Within rev-vdW-DF2, LaPdZn2Si in Imm2 (remark: doubtful: it includes the strain energy of another functional's geometry) is found to have a heat of formation of -0.6 eV per atom. Within optPBE-vdW, P substituting for Se in stannite Cu2CdSnSe4 in I-42m (1 in 16) is found to have a calculated E_LUMO − E_HOMO of 0.000 eV. A neutral Al-on-Ni antisite defect (Al_Ni) (next to 6 Al and 4 Ni) in CaNi5Al7 in Imm2, No. 44 (26-atom host supercell) was studied in HSE06, where its density of electronic states g(E) within roughly 0.4 eV on either side of the Fermi level equals 0.295 states/eV per atom. A neutral Ga-on-Y antisite in YRuGa in P-6m2 (36-atom cell) was studied in r2SCAN, where its average outward displacement of the defect's nearest neighbors equals -0.093 Å and its greatest distance moved by any host atom equals 0.153 Å. the CoCu7 (010) surface in P2_1/m, No. 11 (3.7 Å thick film) was studied in r2SCAN (remark: doubtful: the result may have an error that comes from the set-up or the analysis), where its maximum local spin moment equals 2.079 μB. A (001) film of Pt2NiCu3 (about 11 Å thick, orientation given in the ordered crystal's axes, with ruthenium in place of the outermost copper) was studied in HSE06 (remark: doubtful), where its E_vac − EF equals 5.2 eV. A neutral La-site vacancy (V_La) in RbLaS2 in R-3m, No. 166 (28-atom simulation cell, with respect to the elemental phases) was studied in r2SCAN, where its energy of formation equals 11.0 eV. Within GAM, a Ga substitutional on Si (Ga_Si) in V2Si2O7 in C2/m, No. 12 (1 in every 6 substituted) is found to have a total spin magnetic moment of the cell of 11 μB and a maximum local spin moment of 1.897 μB. Within r2SCAN+SOC, the SrLa2 (110) surface in I4/mmm, No. 139 (5.3 Å thick film) is found to have a calculated bandgap of 0.0 eV. Within BLYP+D3(BJ), a S substitutional on F (S_F) in Ag2H2OFI in P2_1, No. 4 (1 in every 4 substituted) is found to have a total spin magnetic moment of the cell of 1 μB and a maximum local spin moment of 0.447 μB. A neutral Al vacancy in PtAuAl4 in P4/mmm (24-atom cell, from the pure elements) was studied in MS-B86bl, where its energy of formation equals 2.1 eV. A Mo substitutional on Ti (Mo_Ti) in TiS2 in I4_1/amd, No. 141 (1 in every 8 substituted) was studied in r2SCAN, where its ΔE_sub equals 2.8 eV. Within r2SCAN, Cs2CuMnI3Cl3 in Fmm2, No. 42 is found to have a net magnetic moment μ of 0.4 μB per atom. Within HSE06, the Mg4ScRh5 (110) surface in P4/mmm, No. 123 (4.4 Å thick film) is found to have an E_vac − EF of 3.9 eV. the Ba5Sb4 (001) surface in Cmce, No. 64 (9.0 Å thick film) was studied in HSE06, where its surface energy γ equals 0.4 J/m². Cd8SeS3Te4 in Pm, No. 6 was studied in Stillinger-Weber (force field), where its shear modulus (VRH average) equals 25.50 GPa, its VRH Young's modulus equals 65.06 GPa, its frequency of the highest optical mode at Γ in the computed cell equals 347.2 cm⁻¹, its Cd2SeTe–Cd2STe mixing energy (R3m endmembers as reference) equals 0.827 meV/atom, its isotropic Poisson ratio (VRH) equals 0.276 and its longitudinal wave speed cL in a polycrystal equals 3.846 km s⁻¹. Within r2SCAN+rVV10, NiTcBr6 in P-31m, No. 162 (remark: doubtful: the run may have ended in a false, metastable or unconverged electronic or spin state) is found to have a maximum local spin moment of 1.478 μB. Within r2SCAN, the Hf2ZnN (11-20) surface in R-3m, No. 166 (8.0 Å thick film) is found to have a surface energy γ of 2.1 J/m². Pb substituting for Ga (site 2 of 2) in In2GeGa2Te5 in Cm (1 in 6) was studied in MS1, where its density of electronic states g(E) within roughly 0.4 eV on either side of the Fermi level equals 0.323 states/eV per atom. Within r2SCAN, a B substitutional on C (B_C) (next to 4 Si) in WSi2C3 in P3m1, No. 156 (1 in every 12 substituted) is found to have a ΔE_sub of 1.5 eV. the InAlSe2 (11-20) surface in R3m, No. 160 (3.7 Å thick film) was studied in HISS, where its conduction band minimum below the vacuum level equals 4.7 eV. SrMgIrO6 in P312, No. 149 was studied in PBEsol, where its lowest optical phonon frequency at Γ (imaginary shown as negative) equals 108.0 cm⁻¹. the Sc3Pd2 (100) surface in P4/mbm, No. 127 (7.3 Å thick film) was studied in r2SCAN, where its density of electronic states g(E) within roughly 0.2 eV on either side of the Fermi level equals 1.126 states/eV per atom. Ge substituting for P (site 1 of 2) in Sr3Al2P4 in C2/c (1 in 16) was studied in r2SCAN, where its calculated widest DOS gap near the Fermi level EF equals 1.049 eV and its calculated E_LUMO − E_HOMO equals 0.285 eV. The (311) surface of gamma′-Ni3Al in Pm-3m (5.3 Å film) was studied in HSEsol, where its net magnetic moment μ equals 0.4 μB per atom. Within r2SCAN+D3(BJ)-ATM, AgCu2AsSe4 in Fmm2 is found to have a density of electronic states g(E) within roughly 0.4 eV on either side of the Fermi level of 0.212 states/eV per atom. Within r2SCAN, the (110) surface of VRh4Pt4 in I4/mmm (5.8 Å film) is found to have an average nearest-neighbor distance of 2.608 Å, a slab thickness between the outermost nuclei of 3.640 Å and a minimum interatomic distance of 2.572 Å. Within v2-sregTM, the (100) surface of In2GaTe2Se in I4mm (8.4 Å film) is found to have a density of electronic states g(E) within roughly 0.2 eV on either side of the Fermi level of 0.362 states/eV per atom. the LiTlSe2 (110) surface in I-42d, No. 122 (6.3 Å thick film) was studied in PET-OMAD-S (machine-learned potential), where its surface energy γ equals 0.4 J/m². A neutral Ir-on-Cr antisite in CrIr3 in P63/mmc (24-atom cell, Ir-rich) was studied in r2SCAN, where its energy of formation equals 0.3 eV. Within HSE06, YBi5Sc2O12 in P1 is found to have a median optical transition energy of 7.270 eV. Within r2SCAN, a neutral Al vacancy in MgAl2GeN4 in I-42m (40-atom cell) is found to have an average outward displacement of the defect's nearest neighbors of 0.263 Å and a greatest distance moved by any host atom of 0.263 Å.